First-principles data

Task: estimate the SevenNet-l3i5 (machine-learned potential) result for rhombohedral Cl6NaRh (R-3) (remark: without LO-TO splitting).
Answer: highest zone-center phonon frequency 311 cm-1